Computed values

cubic ScAgZnAl (F-43m), biaxially strained by +1% in the (001) plane by r2SCAN → frequency of the lowest Γ-point optical mode (negative values denote imaginary frequencies) 119.5 cm^-1
tetragonal RhCu<sub>5</sub> (P4/mmm) by PBEsol → frequency of the lowest Γ-point optical mode (negative values denote imaginary frequencies) 91.12 cm^-1
tetragonal CaSnAs<sub>2</sub> (I-42d) by PET-OMat-S (machine-learned potential) → frequency of the lowest Γ-point optical mode (negative values denote imaginary frequencies) 57.93 cm^-1
trigonal Fe<sub>2</sub>Co<sub>3</sub>Ge (P-3m1), -3% strain applied along the [0001] axis by PBEsol → frequency of the lowest Γ-point optical mode (negative values denote imaginary frequencies) 155.1 cm^-1
tetragonal Rh<sub>8</sub>PdPt (P4/m) by r2SCAN → frequency of the lowest Γ-point optical mode (negative values denote imaginary frequencies) 127.4 cm^-1
cubic TaTiFe<sub>4</sub> (F-43m), at the lattice parameters of HfTiFe<sub>4</sub> by PBEsol → frequency of the lowest Γ-point optical mode (negative values denote imaginary frequencies) 129.2 cm^-1
Zn4O3S (I-42m) by r2SCAN+D3(BJ) → frequency of the lowest Γ-point optical mode (negative values denote imaginary frequencies) 112.1 cm^-1, orientationally averaged electronic relative permittivity ε<sub>r</sub>,∞ 4.885, polarization-averaged long-wavelength refractive index 2.210
Ta2BeCo3 (R-3m), on the lattice of Ta2BeNb3 by HSE06 → frequency of the lowest Γ-point optical mode (negative values denote imaginary frequencies) 33.23 cm^-1
orthorhombic GeO (Imm2), P = 1 GPa by r2SCAN+rVV10 → frequency of the lowest Γ-point optical mode (negative values denote imaginary frequencies) 132.0 cm^-1
orthorhombic ReIr<sub>5</sub> (Cmmm), (001) biaxial strain, ε<sub>∥</sub> = +3%, ε<sub>⊥</sub> = 0 by PET-OMAD-S (machine-learned potential) → frequency of the lowest Γ-point optical mode (negative values denote imaginary frequencies) 59.56 cm^-1
Sr2Sc2O5 (P4/mmm) by PBEsol → frequency of the lowest Γ-point optical mode (negative values denote imaginary frequencies) -46.44 cm^-1, orientationally averaged electronic relative permittivity ε<sub>r</sub>,∞ 4.323, polarization-averaged long-wavelength refractive index 2.079, linear birefringence (e-ray index minus o-ray index) -0.052
orthorhombic K<sub>3</sub>Na<sub>6</sub>As<sub>2</sub>P (Immm), biaxially strained by +3% in the (010) plane by HSE03 → frequency of the lowest Γ-point optical mode (negative values denote imaginary frequencies) 31.98 cm^-1
rhombohedral Al<sub>7</sub>P<sub>4</sub>Sb<sub>3</sub> (R3m) by PBEsol → frequency of the lowest Γ-point optical mode (negative values denote imaginary frequencies) 33.95 cm^-1
tetragonal Cu<sub>4</sub>PtAl<sub>5</sub> (P4/mmm) by r2SCAN → frequency of the lowest Γ-point optical mode (negative values denote imaginary frequencies) 65.52 cm^-1
tetragonal MgSc<sub>2</sub>Au (P4/mmm) by MACE-MPA-0 (machine-learned potential) → frequency of the lowest Γ-point optical mode (negative values denote imaginary frequencies) 86.15 cm^-1
TaNbCo6Al4 (I4/mmm), -0.75% biaxial strain in the (001) plane by r2SCAN → frequency of the lowest Γ-point optical mode (negative values denote imaginary frequencies) 106.5 cm^-1
tetragonal Zn<sub>2</sub>SSe (I-42d), biaxially strained by -1% in the (110) plane by Stillinger-Weber (force field) → frequency of the lowest Γ-point optical mode (negative values denote imaginary frequencies) 124.2 cm^-1
rhombohedral CdHg<sub>2</sub>Zn<sub>2</sub>Te<sub>5</sub> (R3m), at the lattice parameters of MgHg<sub>2</sub>Zn<sub>2</sub>Te<sub>5</sub> by r2SCAN → frequency of the lowest Γ-point optical mode (negative values denote imaginary frequencies) 17.62 cm^-1
rhombohedral Zr<sub>3</sub>SeS<sub>5</sub> (R3) by rVV10 → frequency of the lowest Γ-point optical mode (negative values denote imaginary frequencies) 59.36 cm^-1
hexagonal Ta<sub>2</sub>GeC (P6<sub>3</sub>/mmc) by PBEsol → frequency of the lowest Γ-point optical mode (negative values denote imaginary frequencies) 77.68 cm^-1, phonon resistivity ρ<sub>ph</sub> perpendicular to c at T = 300 K 16.75 μΩ cm, ρ<sub>ph</sub>(300 K) along c 15.43 μΩ cm, λ<sub>ep</sub> 0.378, electron mean free path λ (300 K) 9.077 nm
cubic TiNH (F-43m) by r2SCAN (remark: doubtful) → frequency of the lowest Γ-point optical mode (negative values denote imaginary frequencies) 63.11 cm^-1
Al4NPAs2 (Amm2) by GFN1-xTB (tight binding) → frequency of the lowest Γ-point optical mode (negative values denote imaginary frequencies) 51.95 cm^-1
PdCu2 (C2/m) by PBEsol → frequency of the lowest Γ-point optical mode (negative values denote imaginary frequencies) 110.6 cm^-1
Pb2VO4 (I4/mmm) by r2SCAN → frequency of the lowest Γ-point optical mode (negative values denote imaginary frequencies) -70.83 cm^-1